First-principles data

cristobalite-like GeSe2 in I-42d, (110) surface by r2SCAN+rVV10 → electron affinity Eea calculated with a semilocal XC functional 4.30 eV, semilocal IP 6.10 eV
K2Hg2NiBr8 in C2/m, (11-1) surface by r2SCAN+rVV10 (remark: edges about 0.5 eV higher on a face of like energy) → electron affinity Eea calculated with a semilocal XC functional 4.50 eV, semilocal IP 5.32 eV
tetragonal RbClF(110) surface in No. 139 by r2SCAN+rVV10 → electron affinity Eea calculated with a semilocal XC functional 3.12 eV, semilocal IP 6.48 eV
orthorhombic silicon ditelluride(110) surface in No. 43 by r2SCAN+rVV10 → electron affinity Eea calculated with a semilocal XC functional 4.05 eV, semilocal IP 5.37 eV
tetragonal Ba₂CaTi₃O₉(001) surface in No. 123 by r2SCAN+rVV10 (remark: from the mean of two faces 3.3 eV apart; about 1.8 eV more on a face of like energy; the crystal distorts in a learned potential) → electron affinity Eea calculated with a semilocal XC functional 2.39 eV, semilocal IP 4.59 eV
Mg2Al2Po5 in P-3m1, (0001) surface by r2SCAN+rVV10 → electron affinity Eea calculated with a semilocal XC functional 4.10 eV, semilocal IP 4.23 eV
TlBO3 in R-3c, (10-14) surface by DFT-r2SCAN → electron affinity Eea calculated with a semilocal XC functional 5.95 eV, semilocal IP 7.20 eV
tetragonal RuIn₃(111) surface in No. 136 by r2SCAN+rVV10 → electron affinity Eea calculated with a semilocal XC functional 4.04 eV, semilocal IP 4.30 eV
orthorhombic Al₅As₃S₃(010) surface in No. 25 by r2SCAN+rVV10 (remark: from the mean of two faces 1.0 eV apart) → electron affinity Eea calculated with a semilocal XC functional 4.04 eV, semilocal IP 5.91 eV
monoclinic monocalcium aluminate(010) surface in No. 11 by DFT-r2SCAN → electron affinity Eea calculated with a semilocal XC functional -0.08 eV, semilocal IP 5.62 eV
tetragonal barium ditelluride(112) surface in No. 140 by r2SCAN+rVV10 → electron affinity Eea calculated with a semilocal XC functional 3.25 eV, semilocal IP 3.97 eV
monoclinic MgBe₂Te₃(101) surface in No. 9 by r2SCAN+rVV10 → electron affinity Eea calculated with a semilocal XC functional 3.18 eV, semilocal IP 5.56 eV
trigonal yttrium oxysulfide(011̄1) surface by r2SCAN+rVV10 → electron affinity Eea calculated with a semilocal XC functional 2.25 eV, semilocal IP 5.68 eV
orthorhombic ScSCl(001) surface in No. 59 by r2SCAN+rVV10 → electron affinity Eea calculated with a semilocal XC functional 4.78 eV, semilocal IP 7.09 eV
orthorhombic strontium zinc oxide(101) surface in No. 62 by r2SCAN+rVV10 → electron affinity Eea calculated with a semilocal XC functional 1.69 eV, semilocal IP 4.46 eV
orthorhombic Bi₂GeO₅(310) surface in No. 36 by r2SCAN+rVV10 → electron affinity Eea calculated with a semilocal XC functional 3.82 eV, semilocal IP 6.79 eV